PET-OMat-S (machine-learned potential) run on CsLiMnTe2 (space group I-4m2), neutral Li interstitial, 45-atom cell, from the pure elements (remark: not the ground state) finished: formation energy = -0.14 eV
PET-MAD-S 1.6 (machine-learned potential) run on AgAu3Cu2Sn2 intermetallic (space group No. 6), neutral Sn vacancy (8-fold site), 32-atom supercell, referenced to the pure elements finished: formation energy = 0.93 eV
PET-OMat-S (machine-learned potential) run on ZnCd3STe3 (space group No. 38), neutral Te vacancy (next to 4 Cd), 32-atom supercell, referenced to the pure elements finished: formation energy = 1.57 eV
PET-OMat-S (machine-learned potential) run on yttrium scandium indium nitride (YSc5InN7) (space group No. 160), neutral Sc vacancy (site 4 of 5), 42-atom supercell, referenced to the pure elements finished: formation energy = 8.99 eV
vdW-DF run on Fe5Co7Pt2 intermetallic (space group No. 12), neutral Fe on the Co site (next to 6 Co, 7 Fe and 1 Pt), 28-atom supercell, referenced to the pure elements (remark: doubtful: it includes the strain energy of another functional's geometry) finished: formation energy = 0.10 eV
HSE06 hybrid DFT run on titanium gallium silicide (Ti6GaSi) (space group No. 187), neutral Ti vacancy (site 2 of 2), 24-atom supercell, referenced to the pure elements (remark: doubtful: it includes the strain energy of another functional's geometry) finished: formation energy = 1.97 eV
optB86b-vdW run on tin zirconium oxide (SnZrO3) (space group No. 148), neutral Zr self-interstitial, 40-atom supercell, referenced to the pure elements (remark: doubtful: it includes the strain energy of another functional's geometry) finished: formation energy = -1.36 eV
r²SCAN+rVV10 run on Ge2SbSe3 (space group No. 2), neutral Ge vacancy (3-fold site), 36-atom supercell, referenced to the pure elements finished: formation energy = 0.96 eV
LAK run on K2PdS2 (space group Cmc21), neutral Pd interstitial, 30-atom cell, from the pure elements (remark: doubtful: it includes the strain energy of another functional's geometry) finished: formation energy = 1.19 eV
DFT (PBEsol) run on FeCo3Al2 intermetallic (space group No. 123), neutral Al on the Fe site, 24-atom supercell, referenced to the pure elements finished: formation energy = -1.19 eV
optB88-vdW run on Zr3TiC2Sn2 (space group No. 156), neutral Sn on the Ti site, 32-atom supercell, referenced to the pure elements (remark: doubtful: it includes the strain energy of another functional's geometry) finished: formation energy = 4.10 eV
DFT-LDA run on α-Y2NCl3, neutral Cl vacancy (3-fold site), 24-atom supercell, referenced to the pure elements (remark: doubtful: it includes the strain energy of another functional's geometry) finished: formation energy = 4.68 eV
AM05 run on Y3In3TiS8 (space group R-3m), neutral H interstitial, 30-atom cell, from the pure elements (remark: doubtful: it includes the strain energy of another functional's geometry) finished: formation energy = 1.16 eV
MACE-MPA-0 (machine-learned potential) run on Zn2HgS2Se (space group No. 160), neutral S vacancy (next to 1 Hg and 3 Zn), 24-atom supercell, referenced to the pure elements finished: formation energy = 1.84 eV
HSE06 hybrid DFT run on CuScCaS2Te (space group No. 63), neutral Cu self-interstitial, 36-atom supercell, referenced to the pure elements (remark: doubtful: it includes the strain energy of another functional's geometry) finished: formation energy = 1.31 eV
DFT-LDA run on Ba2NH (space group No. 160), neutral Ba vacancy (site 1 of 2), 28-atom supercell, referenced to the pure elements (remark: doubtful: it includes the strain energy of another functional's geometry) finished: formation energy = 4.71 eV